First-principles data

An O atom (bonded to 2 In, 1 Ga and 1 Zn; to 2 In and 1 Ga without the defect; 3.88 Å from the defect) at an O vacancy (charge 0; the missing O was bonded to 1 In, 1 Ga and 1 Zn; nearest metals Ga at 1.5 Å, In at 1.7 Å, Zn at 2.0 Å, Ga at 3.1 Å and Zn at 3.5 Å) in amorphous indium gallium zinc oxide with an atomic ratio of In:Ga:Zn = 2:1:1 was studied in r²SCAN (remark: not checked against measurements; a learned potential made the glass; with the core hole its sign may differ), where its initial-state contribution to the O 1s binding energy shift from the average over O atoms in the defect-free film equals 0.27 eV and its O 1s binding energy shift in the initial-state approximation, relative to the same atom without the defect equals 0.03 eV. intermediate IM1 of aqueous-phase Si–N cleavage by H2SO4 in the Si3N4 model cluster Si(NHSiH3)2(OH)-NHSiH3 (3 further explicit waters, etchant at 1 mol/L, its parts already together, associative path; at this point: adduct) was studied in ωB97M-V/SMD//B3LYP-D4, where its Wiberg bond index (WBI) for the Si-N bond to the departing group equals 0.70, its charge of the central Si in Knizia's intrinsic atomic orbital scheme equals 1.74 e and its IAO-derived partial atomic charge on the N being displaced equals -1.14 e. Within r2SCAN ΔSCF on r2SCAN+rVV10 geometries, a surface Si atom (bonded to 5 O; 2.0 Å below the adsorbate-free surface's top heavy atom) beside reacted SiHCl3 (split into Cl3Si (on O) and H (on Si)) on dried amorphous SiO2, with strained, exposed Si and 1.4 free OH per nm² (coverage 0.69 per nm²) (remark: its lab check passed, but had no case like this; one small patch, and a learned potential made the glass; the surface is metastable, as it has a lower form; other products may be lower) is found to have a Si 2p3/2 core-level binding energy (CLBE, from the surface's pre-adsorption vacuum level, aligned to one measured peak) of 109.57 eV, a Si 2p3/2 relative binding energy (substrate line set to zero) of 0.76 eV, an initial-state term of ΔEB(Si 2p3/2) relative to the substrate line of 0.96 eV and a relaxation contribution to the Si 2p3/2 chemical shift with respect to the substrate peak of -0.20 eV. A gain peak (mostly the Si-H stretch of SiH bonded to three Si) in the infrared difference spectrum (after less before, reacting groups only, field normal to the surface, 20 cm-1 line width) of the step SiH3CH3(g) → SiH2CH3* + H* (at two bonded surface atoms (bare Si and bare Si)) on otherwise H-covered Si(110) (1.3 nm² cell) was studied in r2SCAN+rVV10 (remark: not checked against measurements; this method's intensities are noisy on Si and Ge, and weak ones by twofold or more; the product may have lower forms), where its IR band strength gained per cell, quoted for a single line with the same peak height equals 14 km/mol. Ti2AlC MAX phase (P63/mmc) ((10-10) top surface, current along [-12-10], single crystal with fully diffuse surfaces) was studied in r2SCAN + a Boltzmann size-effect model (remark: not checked against measurements; its bulk resistivity comes from a calculation that missed its lab check), where its ρ_film (5 nm, 295 K) equals 23.6 micro-ohm cm, its ρ_film (10 nm, 295 K) equals 15.9 micro-ohm cm and its ρ_film (20 nm, 295 K) equals 11.9 micro-ohm cm. An O atom (bonded to C and Hf; accepting an H bond from O) of intact adsorbed Hf(OMe)4 on amorphous HfO2 with 6.7 OH per nm² (coverage 0.84 per nm²) was studied in PBEsol ΔSCF on r2SCAN+rVV10 geometries (remark: not checked against measurements; one small patch, and a learned potential made the glass), where its EB(O 1s) − EB(O 1s of O bonded to C and Hf in Hf(OMe)4 gas) equals -0.93 eV. Within RPBE on r2SCAN geometries, Al migration by the vacancy mechanism in Ir (Fm-3m) (on Ir's site, paired with a vacancy of Ir) (remark: the same calculation in r2SCAN missed its lab check on differences between solutes) is found to have an activation energy for diffusion including vacancy formation, thermal equilibrium vacancies of 3.76 eV and an activation energy of diffusion at a fixed vacancy concentration of 2.27 eV. Within HSE06 ΔSCF on r2SCAN geometries, an O atom (neighbours Zn at 1.97 Å (which has 4 O), In at 2.06 Å (4 O), In at 2.08 Å (5 O); 2.55 Å from the defect) at interstitial H (charge -1; as H on metal; nearest metals Ga at 1.5 Å, Zn at 2.5 Å, In at 2.5 Å, Ga at 3.0 Å and Zn at 3.4 Å) in amorphous indium gallium zinc oxide with an atomic ratio of In:Ga:Zn = 1:3:2 (remark: not checked against measurements; a learned potential made the glass; usually not the lowest form at this charge; without the cell's charged background, about 0.2 eV higher per unit of positive charge) is found to have an O 1s XPS binding energy shift vs. the mean over O atoms in the defect-free film of -0.97 eV.